Simulation summary

| formula | case | theory | result |
|---|---|---|---|
| α-cristobalite SiO₂(101) with a single-silanol surface concentration of 4.9 × 10¹⁴ cm⁻² | reaction O-H* + SnBr4 → O-SnBr3* + HBr (first ligand exchange), 1.63 nm² cell | r2SCAN+rVV10 | final-state Sn–O bond length (new bond) 1.95 Å |
| Ge(100)-(2×1), with one OH and one H on each dimer, and every OH on the same side of the row | reaction O-H* + Sn(NMe2)4 → O-Sn(NMe2)3* + HNMe2 (first ligand exchange), 1.28 nm² cell | r2SCAN+rVV10 | bond distance of the new Sn-O bond in the product state 1.96 Å |